{"formula": "w-Al₀.₆₇Sc₀.₃₃N(0001) capacitor (Pt(111) electrodes, shorted, V = 0)", "case": "8 cation planes thick, ordered alloy with zigzag chains of the rarer cation, fcc Pt strained to fit the film, abrupt single-domain model, with 1/3 H added for each outermost cation at its top interface, polarized toward the top interface, at the interface that the polarization points toward", "xc": "r2SCAN+rVV10", "remark": "not checked against measurements", "number of contacts per unit area between film H and electrode Pt atoms [per nm²]": 10.9, "shortest H(film)–Pt(electrode) distance [Å]": 1.79, "average H(film)–Pt(electrode) bond length [Å]": 1.82, "number of contacts per unit area between film Al and electrode Pt atoms [per nm²]": 7.2, "shortest Al(film)–Pt(electrode) distance [Å]": 2.56, "average Al(film)–Pt(electrode) bond length [Å]": 2.61}